DFT results

Task: estimate the DFT-PBEsol result for the band of the rock of NH2 bonded to Al (the lower in wavenumber of 2 such; 2 modes per cell) at the reacting site after the step N-H* + HfCl4 → N-HfCl3* + HCl on AlN(10-10) surface with each top-layer Al capped by one NH2 and each top-layer N by one H (simulation cell of 0.9 nm²) (remark: not checked against measurements; the product may have lower forms; less sure, as it couples to atoms that were held; rough, from few k-points).
Answer: infrared band strength per cell, summed over the two in-plane axes 590 km/mol

Task: estimate the r2SCAN+rVV10 result for Cd-doped wurtzite ZnS with Cd on 41.7% of cation sites (cell relaxed to zero stress, single Zn28Cd20S48 SQS, all units switched together via the layered hexagonal phase) (remark: this method missed its lab check; real films switch at far lower fields).
Answer: intrinsic coercive field from max. dE/dP along the path, forward switching 32.6 MV/cm and intrinsic coercive field from max. dE/dP along the path, backward switching 33.0 MV/cm

Task: estimate the r2SCAN+rVV10 result for polar orthorhombic (Pca21) Hf0.5Zr0.5O2 with Y on 6.25% of the cation sites and P on 6.25% of the cation sites (stress-free, one quasi-random Hf14Zr14Y2P2O64 cell, single domain, axis 1 the long one and 3 along the polarization as counted from fluorite) (remark: not checked against measurements).
Answer: 31 component of the piezoelectric strain tensor d -2.3 pm/V, 32 component of the piezoelectric strain tensor d -3.8 pm/V, 15 component of the piezoelectric strain tensor d 0.2 pm/V and 24 component of the piezoelectric strain tensor d 9.5 pm/V

Task: estimate the HSE06-D3(BJ)//r2SCAN+rVV10 result for the reaction Hf(OiPr)2* + Cl* + iPrOH(g) → Hf(OiPr)3* + HCl(g) at a top Hf atom (originally bonded to 4 O and 3 Cl) on chlorinated monoclinic HfO2(-111), with 9.2 Cl per nm² (1.31 nm² cell) (remark: not checked against measurements; includes the strain of a crowded layer; may include a rearrangement of the surface).
Answer: energy of reaction for ligand uptake 0.00 eV